Computed values

an orthorhombic tungsten monocarbide(001) slab (space group No. 63) (8.9 Å thick film) was studied in PET-OMAD-S (machine-learned potential), where its surface energy equals 3.33 J/m2. When WC (P-6m2) is measured, the mean surface energy is 2.8 J/m².
a tetragonal titanium tungsten telluride TiWTe8(100) slab (space group No. 89) (12.9 Å thick film) was studied in DFT (PBEsol), where its surface energy equals 0.23 J/m2.
The (100) surface of Ga2AlSbAs2 (space group Imm2) (8.3 Å film) was studied in PBE+D3(BJ) (remark: doubtful: it includes the strain energy of another functional's geometry), where its surface energy equals 0.77 J/m2.
The (010) surface of GaAlN2 (space group Pmc21) (10.9 Å film) was studied in DFT (PBEsol), where its surface energy equals 1.83 J/m2.
The (001) surface of PtAs2 (space group C2/m) (5.5 Å film) was studied in optB88-vdW (remark: doubtful: it includes the strain energy of another functional's geometry), where its surface energy equals 0.52 J/m2.
Within rigid-ion Morse (force field), a trigonal magnesium zinc oxide MgZn2O3(11-20) slab (space group No. 156) (8.2 Å thick film) is found to have a surface energy of 1.28 J/m2.
an orthorhombic calcium diantimonide(100) slab (space group No. 63) (9.1 Å thick film) was studied in DFT (PBEsol), where its surface energy equals 0.76 J/m2.
Within MACE-MPA-0 (machine-learned potential), a titanium(IV) oxide-B(001) slab (12.7 Å thick film) is found to have a surface energy of 0.35 J/m2. Measurements on TiO2 (rutile, P42/mnm) find a mean surface energy of 2.2 J/m² (surface enthalpy).
a monoclinic As1 Ba1 Br1(010) slab (space group No. 9) (9.8 Å thick film) was studied in DFT-LDA (remark: doubtful: it includes the strain energy of another functional's geometry), where its surface energy equals -0.06 J/m2.
a tetragonal germanium(IV) selenide(110) slab (space group No. 122) (12.9 Å thick film) was studied in DFT (PBEsol) (remark: doubtful: it includes the strain energy of another functional's geometry), where its surface energy equals 0.49 J/m2.
a wurtzite cadmium(II) telluride(10-10) slab (space group No. 186) (16.2 Å thick film) was studied in DFT (PBEsol) (remark: doubtful: it includes the strain energy of another functional's geometry), where its surface energy equals 0.24 J/m2.
The (101) surface of tetragonal BaNi2As2 (space group I4/mmm) (11.6 Å film) was studied in PW91 (remark: doubtful: it includes the strain energy of another functional's geometry), where its surface energy equals 0.59 J/m2.